crystal, symmetry, system, functional, remark, surface energy [J/m2]
SrAu₃Si₂, C2/m, "(100) face, 21.9 Å film", r2SCAN+D3(BJ)-ATM+SOC, doubtful: it includes the strain energy of another functional's geometry, 1.06